Computed values

| Crystal | System | Theory | Remark | Layer-9-to-top-layer segregation energy, negative values favour segregation [eV] | ΔE_seg (L9 → L2), <0 favourable [eV] | Segregation energy from the ninth to the third atomic layer (between the dimer rows), negative if favourable [eV] | ΔE(9→3) under a dimer row, negative when favorable [eV] | Energy change on moving the atom from the ninth to the fourth layer, between dimer rows [eV] | Segregation energy from the ninth to the fourth atomic layer (under a dimer row), negative if favourable [eV] |
|---|---|---|---|---|---|---|---|---|---|
| unpassivated, adsorbate-free Ge(001) surface, 2×1 | neutral Si atom on Ge's site, 1.28 nm² supercell | HSE06-D3(BJ)//r²SCAN+rVV10 | r2SCAN+rVV10 missed its lab check | 0.22 | 0.06 | 0.04 | -0.03 | 0.04 | -0.03 |
| Si(001)-(2×1)-Cl surface | neutral In atom on Si's site, 2.36 nm² supercell | rev-vdW-DF2//r²SCAN+rVV10 | r2SCAN+rVV10 missed its lab check | -0.53 | -0.20 | -0.32 | 0.02 | -0.25 | 0.13 |